Crystal	Case	Functional	Remark	Result
a-In-Zn-O (cation ratio In:Zn = 1:2)	Zn atom (bonded to 4 O; 3.32 Å from the defect) at an O vacancy holding one H (charge -1; as H on metal; the missing O was bonded to 4 Zn; nearest metals Zn at 1.7 Å, Zn at 1.7 Å, Zn at 1.9 Å, Zn at 2.3 Å and Zn at 3.2 Å)	HSE06 on r2SCAN geometries	such values missed their lab check; a learned potential made the glass; it may ionize in a larger cell; metals trap two of the electrons, and in HSE06 such forms are almost never as stable as charge +1; the sign means little, as η is near 1	⁶⁷Zn quadrupole coupling constant (C_Q) -27.8 MHz
a-In-Zn-O (cation ratio In:Zn = 2:1)	Zn atom (bonded to 4 O at 1.89 to 2.16 Å), quenched structure 6, no defects	LAK on r2SCAN geometries	such values missed their lab check; a learned potential made the glass	⁶⁷Zn quadrupole coupling constant (C_Q) 24.1 MHz
a-In-Zn-O (cation ratio In:Zn = 1:5)	Zn atom (bonded to 4 O at 1.91 to 2.02 Å), quenched structure 5, no defects	LAK on r2SCAN geometries	such values missed their lab check; a learned potential made the glass	⁶⁷Zn quadrupole coupling constant (C_Q) -15.8 MHz
amorphous 1:3:6 indium-gallium-zinc oxide	Zn atom (bonded to 4 O; 3.28 Å from the defect) at an O vacancy (charge +2; the missing O was bonded to 2 Ga and 2 Zn; nearest metals Zn at 2.1 Å, Ga at 2.5 Å, Zn at 2.5 Å, Ga at 3.3 Å and Ga at 3.3 Å)	HSE06 on r2SCAN geometries	such values missed their lab check; a learned potential made the glass; includes a lasting rearrangement of the glass	⁶⁷Zn quadrupole coupling constant (C_Q) 25.9 MHz
a-Ga-Zn-O (cation ratio Ga:Zn = 1:2)	Zn atom (bonded to 4 O; 2.44 Å from the defect) at interstitial H (charge -1; as a hydroxyl; nearest metals Zn at 2.4 Å, Ga at 2.6 Å, Zn at 2.6 Å, Ga at 2.6 Å and Zn at 3.0 Å)	r²SCAN	such values missed their lab check; a learned potential made the glass; metals trap two of the electrons, and in HSE06 such forms are almost never as stable as charge +1	⁶⁷Zn quadrupole coupling constant (C_Q) 23.6 MHz; electric field gradient asymmetry parameter 0.47
amorphous 5:1:6 indium-gallium-zinc oxide	Zn atom (bonded to 4 O at 1.93 to 2.03 Å), quenched structure 7, no defects	LAK on r2SCAN geometries	such values missed their lab check; a learned potential made the glass	⁶⁷Zn quadrupole coupling constant (C_Q) 22.7 MHz
amorphous In-Ga-Zn oxide (In:Ga:Zn = 4:2:3)	Zn atom (bonded to 5 O; 3.48 Å from the defect) at an O vacancy (charge 0; the missing O was bonded to 1 In, 1 Ga and 1 Zn; nearest metals Ga at 1.7 Å, Zn at 1.9 Å, In at 2.4 Å, Zn at 3.0 Å and Zn at 3.5 Å)	r²SCAN	such values missed their lab check; a learned potential made the glass; the sign means little, as η is near 1	⁶⁷Zn quadrupole coupling constant (C_Q) -7.0 MHz; electric field gradient asymmetry parameter 0.97
a-Ga-Zn-O (cation ratio Ga:Zn = 1:5)	Zn atom (bonded to 4 O; 3.38 Å from the defect) at an O vacancy holding one H (charge +1; as H on metal; the missing O was bonded to 2 Ga and 1 Zn; nearest metals Ga at 1.9 Å, Ga at 2.0 Å, Zn at 2.6 Å, Zn at 3.0 Å and Zn at 3.4 Å)	r²SCAN	such values missed their lab check; a learned potential made the glass	⁶⁷Zn quadrupole coupling constant (C_Q) 19.4 MHz; electric field gradient asymmetry parameter 0.48